Within EAM (force field), Al<sub>4</sub>CuAgNi in Pm (remark: doubtful: it relaxed to a cell whose proportions differ from the given one's by over 8%) is found to have a bulk elastic modulus of 111 GPa. In5Ga2N7 in I-4m2 was studied in PET-OMat-S (machine-learned potential), where its bulk elastic modulus equals 130 GPa. Within MACE-MPA-0 (machine-learned potential), Ir<sub>2</sub>Ti in Fd-3m is found to have a bulk elastic modulus of 226 GPa. Al<sub>3</sub>Ga<sub>2</sub>BSb<sub>6</sub> in Cm was studied in MACE-MPA-0 (machine-learned potential), where its bulk elastic modulus equals 54 GPa. Within Stillinger-Weber (force field), Cd2HgSe2Te in P3m1 is found to have a bulk elastic modulus of 48 GPa. Within PET-OMAD-S (machine-learned potential), Al<sub>2</sub>Cu<sub>2</sub>Pt<sub>3</sub>Pd in Fmm2 is found to have a bulk elastic modulus of 193 GPa. TiRu5Si4 in P4/mmm was studied in DFT (PBEsol), where its bulk elastic modulus equals 267 GPa. CoFe<sub>2</sub>Mn<sub>2</sub> in R-3m was studied in DFT (PBEsol), where its bulk elastic modulus equals 308 GPa. BiSeI in P2<sub>1</sub>/m was studied in PET-OMat-S+D3(BJ) (machine-learned potential), where its bulk elastic modulus equals 17 GPa. Within r2SCAN meta-GGA, VTiHf<sub>4</sub>N<sub>4</sub> in Cm is found to have a bulk elastic modulus of 224 GPa. Within MACE-MPA-0 (machine-learned potential), Sr<sub>2</sub>BaTe<sub>2</sub>S in C2/c is found to have a bulk elastic modulus of 36 GPa. Within r2SCAN meta-GGA, Mg3HgTeSe3 in R3m is found to have a bulk elastic modulus of 46 GPa. PtNb<sub>3</sub>S<sub>8</sub> in P-3m1 was studied in r²SCAN+D3(BJ), where its bulk elastic modulus equals 40 GPa. Within rVV10, TaPdF<sub>6</sub> in C2/m is found to have a bulk elastic modulus of 24 GPa. Within DFT (PBEsol), VTiW<sub>2</sub>O<sub>8</sub> in Imm2 is found to have a bulk elastic modulus of 255 GPa. Within DFT (PBEsol), CdSbP in C2 is found to have a bulk elastic modulus of 40 GPa. GaCo<sub>2</sub>Y<sub>2</sub> in P4/mbm was studied in PET-OMat-S (machine-learned potential), where its bulk elastic modulus equals 87 GPa. Within DFT (PBEsol), BiAg<sub>3</sub>Rb<sub>2</sub>CsSb in R3m is found to have a bulk elastic modulus of 19 GPa. Within PET-MAD-S 1.6 (machine-learned potential), ordered PdIn<sub>0.5</sub>Ga<sub>0.5</sub> in P4/mmm is found to have a bulk elastic modulus of 123 GPa. Within PET-MAD-S 1.6 (machine-learned potential), Cu<sub>6</sub>Y<sub>2</sub>Ca in P6/mmm is found to have a bulk elastic modulus of 76 GPa. Ni<sub>2</sub>ScGe<sub>3</sub> in I4/mmm was studied in DFT (PBEsol), where its bulk elastic modulus equals 126 GPa. Al<sub>3</sub>Sr<sub>2</sub> in Cmcm was studied in r2SCAN meta-GGA, where its bulk elastic modulus equals 30 GPa. Within DFT (PBEsol), Mo<sub>3</sub>Nb<sub>2</sub>Ti in P4/mmm is found to have a bulk elastic modulus of 214 GPa. Within PET-OMat-S (machine-learned potential), Au<sub>2</sub>MnMg in Fm-3m is found to have a bulk elastic modulus of 96 GPa. PdAu7 in Fm-3m was studied in MACE-MPA-0 (machine-learned potential), where its bulk elastic modulus equals 140 GPa. Within DFT (PBEsol), RhRu<sub>3</sub> in Imm2 is found to have a bulk elastic modulus of 336 GPa. Al<sub>3</sub>InP<sub>3</sub>Sb in Pm was studied in r2SCAN meta-GGA, where its bulk elastic modulus equals 73 GPa. CuAgZnSiS4 in Pc was studied in PET-OMat-S+D3(BJ) (machine-learned potential), where its bulk elastic modulus equals 78 GPa. Cu2Sn2AsP2Sb in C2 was studied in PET-OMat-S (machine-learned potential), where its bulk elastic modulus equals 62 GPa. K4Ag2SbBi in Amm2 was studied in PET-OMAD-S (machine-learned potential), where its bulk elastic modulus equals 17 GPa. Ti2V2C3 in C2/m was studied in DFT (PBEsol), where its bulk elastic modulus equals 217 GPa. Within DFT (PBEsol), Hg<sub>2</sub>CdZnS<sub>3</sub>Se in Pm is found to have a bulk elastic modulus of 61 GPa.